Computed values

1. CoAl2O4 (space group Fd-3m), -3.6% uniaxial strain along [110]: optB88-vdW magnetic moment 0.00 μB per atom
2. SRO (space group I4/mcm, no. 140): RPBE magnetic moment 0.38 μB per atom; vs measured: SrRuO3 (orthorhombic): saturation moment per atom = 0.28 μB (low temperature)
3. tin vanadium oxide (Sn2VO4) (space group P42/mbc, no. 135): PBE+U magnetic moment 0.14 μB per atom
4. iron nickel aluminum antimonide (Fe3Ni3AlSb) (space group Amm2, no. 38), under biaxial strain of +1.5% in the (001) plane, other dimensions fixed: AM05 magnetic moment 0.84 μB per atom
5. cesium copper fluoride (Cs3CuF5) (space group P4/mbm, no. 127), uniaxial strain ∥ [110]: +3%, transverse dimensions constant: DFT (PBE) magnetic moment 0.11 μB per atom
6. TbCoGa5 (space group P4/mmm), +2.4% biaxial strain in the (100) plane: DFT (PBE) magnetic moment 0.82 μB per atom
7. titanium hafnium niobium oxide (TiHf2NbO8) (space group Cmm2, no. 35): DFT (PBEsol) magnetic moment 0.08 μB per atom
8. calcium manganese antimonide (CaMn2Sb2) (space group P-3m1, no. 164), at 4 GPa: DFT (PBEsol) magnetic moment 0.00 μB per atom
9. potassium iridium chromium fluoride (K6IrCrF12) (space group R-3m, no. 166), at 8 GPa: r2SCAN meta-GGA magnetic moment 0.15 μB per atom
10. Cs2MnFeS4 (space group Imm2), -3% biaxial strain in the (001) plane: optB88-vdW (remark: not the ground state) magnetic moment 0.53 μB per atom
11. PtNi2 (space group P2/m), +0.5% biaxial strain in the (001) plane: DFT (PBEsol) magnetic moment 0.54 μB per atom
12. thallium vanadium oxide (TlVO2) (space group P212121, no. 19): r2SCAN meta-GGA magnetic moment 0.50 μB per atom